Rh6In2C (Fm-3m) was studied in r²SCAN, where its elastic constant C11 equals 300 GPa, its elastic constant C12 equals 185 GPa and its elastic constant C44 equals 115 GPa.

Ni (I4/mmm) was studied in r²SCAN (remark: elastically unstable), where its elastic constant C11 equals 185 GPa, its elastic constant C12 equals 274 GPa, its elastic constant C13 equals 163 GPa, its elastic constant C33 equals 369 GPa, its elastic constant C44 equals 149 GPa and its elastic constant C66 equals 192 GPa.

Within r²SCAN, Ti6ZnTe2 (P-62m, No. 189) is found to have an elastic constant C11 of 205 GPa, an elastic constant C12 of 104 GPa, an elastic constant C13 of 72.6 GPa, an elastic constant C33 of 178 GPa and an elastic constant C44 of 56.1 GPa.

Within r²SCAN+U, Ca2CoWO6 (P21/c) is found to have an elastic constant C44 of 94.0 GPa, an elastic constant C55 of 74.0 GPa, an elastic constant C66 of 58.9 GPa, an elastic constant C15 of 3.9 GPa, an elastic constant C25 of -3.1 GPa and an elastic constant C35 of 8.3 GPa.

Within r²SCAN, DyRh2B2C (I4/mmm, No. 139) is found to have an elastic constant C11 of 294 GPa, an elastic constant C12 of 184 GPa, an elastic constant C13 of 170 GPa, an elastic constant C33 of 310 GPa, an elastic constant C44 of 26.4 GPa and an elastic constant C66 of 151 GPa.

Within r²SCAN, Ag3CuF6 (P21/c, No. 14) is found to have an elastic constant C46 of -3.4 GPa.

Within r²SCAN, Y4Ge7 (C2221, No. 20) is found to have an elastic constant C44 of 46.1 GPa, an elastic constant C55 of 38.7 GPa and an elastic constant C66 of 47.3 GPa.

Within r²SCAN+U, MgNiSnO4 (Imma, No. 74) is found to have an elastic constant C11 of 236 GPa, an elastic constant C12 of 86.3 GPa, an elastic constant C13 of 127 GPa, an elastic constant C22 of 306 GPa, an elastic constant C23 of 126 GPa and an elastic constant C33 of 211 GPa.

Hf2Ni2Zn3 (C2/m) was studied in r²SCAN, where its elastic constant C46 equals -7.3 GPa.

Ti6Sn2P (P-62m, No. 189) was studied in r²SCAN, where its elastic constant C11 equals 206 GPa, its elastic constant C12 equals 77.8 GPa, its elastic constant C13 equals 109 GPa, its elastic constant C33 equals 149 GPa and its elastic constant C44 equals 79.6 GPa.

CsKNaBi (P-3m1, No. 164) was studied in r²SCAN+rVV10, where its elastic constant C11 equals 27.4 GPa, its elastic constant C12 equals 8.2 GPa, its elastic constant C13 equals 6.7 GPa, its elastic constant C33 equals 20.9 GPa, its elastic constant C44 equals 7.7 GPa and its elastic constant C14 equals -0.2 GPa.

AgZn7Al12 (R-3) was studied in r²SCAN, where its elastic constant C11 equals 94.4 GPa, its elastic constant C12 equals 80.5 GPa, its elastic constant C13 equals 63.4 GPa, its elastic constant C33 equals 109 GPa, its elastic constant C44 equals 3.5 GPa and its elastic constant C14 equals -2.1 GPa.